Simulation summary

r2SCAN-D4//ωB97X-D3(BJ) run on dissociative electron capture by gaseous SiCl(NH2) to form the SiCl⁻ anion and neutral NH2 (remark: not checked against measurements) finished: thermochemical threshold energy at 0 K = 2.95 eV